fluorinated monoclinic HfO2(001), with 7.6 bridging F per nm², surface Hf atom (bonded to 4 O and 2 F, and to F of the adsorbate; 1.0 Å below the adsorbate-free surface's top heavy atom) beside intact adsorbed ClF3, coverage 0.95 per nm² | HSE06 ΔSCF on r2SCAN+rVV10 geometries (remark: its lab check passed, but had no case like this; one of several forms of this termination; the surface is metastable, as it has a lower form; its calibration, in a metal, may not carry over; at best metastable, as a reacted form is lower; less sure for a transition metal in a compound) | Hf 4f7/2 BE (vs. E_vac of the adsorbate-free surface, one-point calibration to experiment) 22.81 eV